DFT results

PET-OMAD-S (machine-learned potential) run on orthorhombic Bi2Se2IBr (space group Pmn2_1, #31) (remark: doubtful: the cell and its end members may not have kept one structure) finished: mixing enthalpy with respect to Pnma BiSeI and Pnma BiSeBr = 2.843 meV/atom